First-principles data

According to PBE+D3(BJ), TaMoS4 (Pm, No. 6) ((001)-plane biaxial strain: +2.4%) has an electronic density of states near the Fermi level (within about 0.2 eV) of 0.426 states/eV per atom, an energy difference ΔE with respect to the unstrained lattice of 15.51 meV atom⁻¹ and an avg. in-plane stress (+ = tension) of 5.837 GPa.